Computed values

Within PBEsol, BaHfN2 (R3m, #160) (biaxially strained by +1.2% in the (0001) plane) (remark: without LO-TO splitting) is found to have a maximum zone-center phonon frequency (no LO-TO splitting) of 787 cm⁻¹.
Within PBE+D3(BJ), nevskite (BiSe) (P-3m1, #164) is found to have a bulk modulus B_0 of 42 GPa.
Co6TiSiGe5 (P6mm, #183) (uniaxially strained by +0.75% along [0001]) was studied in PBEsol, where its mean transverse strain ε_trans equals -0.208 %.
Within PBEsol, ZnC2Se2 (Pc) (-1.2% biaxial strain in the (010) plane) is found to have a volume per atom of 15 Å^3/atom.
Within PBE, a sheet of TiS2 is found to have a conduction band minimum below the vacuum level of 5.7 eV.
SnGeSi2O8 (Imm2, #44) was studied in PBE, where its computed E_g^dir equals 1.994 eV.
KLiTa2O6 (C2, #5) (biaxially strained by -1% in the (010) plane) was studied in PBE0@PBE, where its computed band gap E_g equals 6.9 eV.
Within RPBE, CrMoCN (R3m, #160) is found to have a net magnetization of 0.3 μ_B/atom.
In the lab, WTe2 (1T', 6-layer polytype) shows a band gap of 0.06 eV (quantum spin Hall monolayer on bilayer graphene/6H-SiC, ARPES). Within HSE06, WTe2 (Pa-3) is found to have a computed band gap E_g of 0.0 eV.
Within PBEsol, spinel ZnIn2O4 (Fd-3m) is found to have a computed E_g^dir of 1.305 eV.
Within LDA, TiSnS4 (P-3m1, #164) (biaxially strained by +0.8% in the (0001) plane) (remark: without LO-TO splitting) is found to have a maximum zone-center phonon frequency (no LO-TO splitting) of 368 cm⁻¹.
ordered Sn0.4Si0.6 (Imm2, #44) (biaxially strained by -0.5% in the (100) plane) was studied in MACE-MPA-0 (machine-learned potential), where its volume per atom equals 26 Å^3/atom.
Within MACE-MPA-0 (machine-learned potential), Sn2LaNbO6 (C2/m, #12) is found to have a formation enthalpy of -2.3 eV per atom.
TaSTe (P-6m2) was studied in optB88-vdW (remark: doubtful: it includes the strain energy of another functional's geometry), where its formation enthalpy equals -0.7 eV per atom.
LaAu (Cmcm, #63) was studied in SCAN, where its DOS within ~0.2 eV of E_F equals 0.648 states/eV per atom and its avg. Fermi velocity v_F equals 4.930 10⁵ m/s.
Sc5Al2N7 (C2/m, #12) (biaxially strained by -0.5% in the (001) plane) was studied in PBEsol, where its longest N bond length in the first coordination shell equals 2.249 angstrom and its strain perpendicular to the (001) plane equals 0.291 %.